Computed values

Crystal	System	Method	Remark	Result
amorphous TeO2	holes trapped by the film itself, mean over sites	r²SCAN	the same calculation in HSE06 failed its lab check; a learned potential made the glass	(2+/1+) thermodynamic transition level above the valence band edge 1.02 eV; (1+/0) thermodynamic transition level above the valence band edge 0.32 eV; (2+/0) thermodynamic transition level above the valence band edge 0.67 eV
amorphous tantalum zirconium hafnium oxide (Zr/(Ta+Zr+Hf) = 0.38, Hf/(Ta+Zr+Hf) = 0.23)	-	r²SCAN+rVV10	a learned potential made the glass	Cahill–Pohl κ_min at 300 K 0.89 W/m-K; Cahill minimum lattice thermal conductivity κ_min at high temperature 0.98 W/m-K; longitudinal elastic wave speed 4.75 km/s; shear sound velocity 2.45 km/s
amorphous Se-Ge-As (26 at.% Ge and 15 at.% As, balance Se)	-	r²SCAN+rVV10	a learned potential made the glass	electronic dielectric constant 7.39; static relative permittivity 10.4
hydrogenated amorphous silicon, with 10% H	holes trapped by the film itself, mean over sites	HSE06	this method missed its lab check in oxides; a learned potential made the glass	vertical charge transition level above the VBM, charge +1 to 0 0.42 eV; +1 → 0 charge transition level below the conduction band bottom, atoms fixed in the relaxed structure of charge state +1 1.05 eV
amorphous Y59Si41 oxide	-	r²SCAN+rVV10	a learned potential made the glass; this method failed its lab check; its conductivities tend to be low	thermal conductivity (Allen-Feldman, 600 K) 0.883 W/m-K
amorphous Te-Ge-Si-Se (29 at.% Ge, 24 at.% Si and 16 at.% Se, balance Te)	-	r²SCAN+rVV10	a learned potential made the glass	phonon heat capacity Cv(500 K) in the harmonic approximation 0.302 kJ/(kg K); phonon heat capacity Cv(600 K) in the harmonic approximation 0.305 kJ/(kg K)
amorphous titanium hafnium tantalum oxide (Hf/(Ti+Hf+Ta) = 0.26, Ta/(Ti+Hf+Ta) = 0.17)	-	r²SCAN+rVV10	a learned potential made the glass	Cahill–Pohl κ_min at 300 K 1.0 W/m-K; Cahill minimum lattice thermal conductivity κ_min at high temperature 1.1 W/m-K; longitudinal elastic wave speed 5.13 km/s; shear sound velocity 2.70 km/s
amorphous Hf-doped TeO2 (10 cation % Hf)	-	r²SCAN+rVV10	a learned potential made the glass	electronic dielectric constant 4.54; static relative permittivity 19.5
amorphous Pb7.2O62.3Bi3.7Al8.3Si18.6	-	r²SCAN+rVV10	a learned potential made the glass; this method failed its lab check; its conductivities tend to be low	κAF(300 K) 0.609 W/m-K; thermal diffusivity κ/(ρc) at 300 K 0.327 mm²/s
amorphous IGTO (In:Sn:Ga = 41:40:19)	-	r²SCAN+rVV10	a learned potential made the glass	phonon heat capacity Cv(100 K) in the harmonic approximation 0.165 kJ/(kg K); phonon heat capacity Cv(150 K) in the harmonic approximation 0.243 kJ/(kg K); phonon heat capacity Cv(200 K) in the harmonic approximation 0.304 kJ/(kg K); phonon heat capacity Cv(250 K) in the harmonic approximation 0.349 kJ/(kg K); phonon heat capacity Cv(300 K) in the harmonic approximation 0.382 kJ/(kg K); phonon heat capacity Cv(400 K) in the harmonic approximation 0.424 kJ/(kg K)
amorphous Ga2O3	F_{O} defect, mean over sites, Fermi level at the valence band's top, against F2 molecules and O2 molecules	r²SCAN	the same calculation in HSE06 failed its lab check; a learned potential made the glass	E_form for charge state +1 -2.45 eV; E_form for charge state -1 3.82 eV
amorphous As-Te-S (37 at.% Te and 19 at.% S, balance As)	-	r²SCAN	a learned potential made the glass	static relative permittivity 17.634
amorphous Se-Ge-S (32 at.% Ge and 24 at.% S, balance Se)	-	r²SCAN+rVV10	a learned potential made the glass	density 3.695 g cm⁻³; Young's modulus E 16.251 GPa; average atomic coordination 2.637; average bond distance 2.327 Å; formation energy per atom (E_form) -0.226 eV atom⁻¹
amorphous HfLuSrON (33.8 at.% Hf, 3.6 at.% Lu, 2.4 at.% Sr, 30.1 at.% O and 30.1 at.% N)	-	r²SCAN+rVV10	a learned potential made the glass	density 9.73 g cm⁻³
amorphous Si95Zr5 oxynitride with 59% N	-	r²SCAN+rVV10	a learned potential made the glass; this method failed its lab check; its conductivities tend to be low	thermal conductivity (Allen-Feldman, 600 K) 1.40 W/m-K
amorphous Te-Sb-Ge (37 at.% Sb and 6 at.% Ge, balance Te)	-	r²SCAN+rVV10	a learned potential made the glass	phonon heat capacity Cv(500 K) in the harmonic approximation 0.202 kJ/(kg K); phonon heat capacity Cv(600 K) in the harmonic approximation 0.203 kJ/(kg K)
amorphous Se-Te-Ge-Si (25 at.% Te, 24 at.% Ge and 10 at.% Si, balance Se)	-	r²SCAN+rVV10	a learned potential made the glass	electronic dielectric constant 8.43; static relative permittivity 13.8
amorphous boron silicon aluminum titanium oxide (Si/(B+Si+Al+Ti) = 0.26, Al/(B+Si+Al+Ti) = 0.24, Ti/(B+Si+Al+Ti) = 0.19)	-	r²SCAN with HSE06's shift	a learned potential made the glass	theoretical Tauc band gap 4.489 eV; RI at 633 nm 1.652
amorphous GeO2	Bi_{Ge} defect	HSE06	this method failed its lab check; a learned potential made the glass; often metastable	site-to-site spread (1σ) of the (-1/-2) transition level above the valence band maximum 0.13 eV
amorphous silicon lanthanum aluminum oxide (La/(Si+La+Al) = 0.24, Al/(Si+La+Al) = 0.16)	-	r²SCAN+rVV10	a learned potential made the glass	density 3.49 g cm⁻³
amorphous As25Sb14Se61	-	r²SCAN+rVV10	a learned potential made the glass; this method failed its lab check; its conductivities tend to be low	κAF(300 K) 0.150 W/m-K; thermal diffusivity κ/(ρc) at 300 K 0.113 mm²/s
amorphous Se-As-Sb (27 at.% As and 23 at.% Sb, balance Se)	-	r²SCAN+rVV10	a learned potential made the glass	density 4.97 g cm⁻³
amorphous niobium lanthanum tantalum silicon oxide (Nb0.78La0.08Ta0.08Si0.06O2.39)	-	r²SCAN+rVV10	a learned potential made the glass	phonon heat capacity Cv(500 K) in the harmonic approximation 0.539 kJ/(kg K); phonon heat capacity Cv(600 K) in the harmonic approximation 0.559 kJ/(kg K)
amorphous silicon germanium sodium oxide (Ge/(Si+Ge+Na) = 0.18, Na/(Si+Ge+Na) = 0.15)	-	r²SCAN+rVV10	a learned potential made the glass	density 2.610 g cm⁻³; Young's modulus E 60.761 GPa; average cation coordination number 4.167; average bond distance 1.786 Å; formation energy per atom (E_form) -2.670 eV atom⁻¹